Simulation summary

With r2SCAN, we obtain for Sr$_3$Ag$_6$Cd$_5$ (space group Immm) a formation energy from the elements of -0.27 eV atom⁻¹.
With r2SCAN, we obtain for Zr$_4$CuAl (space group P$\bar{6}$m2) a mean atomic volume of 19.9 Å3/atom.
Calculations on Ta$_2$Te$_9$ (space group P$\bar{1}$) with strained cells' levels (r2SCAN, without spin-orbit coupling) yield an electron DP constant of 1.3 eV.
Calculations on TlSn$_2$Te$_3$ (space group P$\bar{3}$m1) with r2SCAN+rVV10, from the Fermi surface yield a mean intraband plasma frequency of 3.47 eV.